Computed values

* LaB3O6 [C2/c]: DFT (PBE) enthalpy of formation -2.75 eV atom⁻¹
* LaNi₃Al₂ [#191]: r2SCAN meta-GGA enthalpy of formation -0.51 eV atom⁻¹
* BaLa₂H₇ [#139]: r2SCAN meta-GGA enthalpy of formation -0.67 eV atom⁻¹
* MoOCl₃ [#14]: r2SCAN+rVV10 enthalpy of formation -1.42 eV atom⁻¹ [observed: MoOCl3 (phase not stated): formation enthalpy = -623.08 kJ/mol]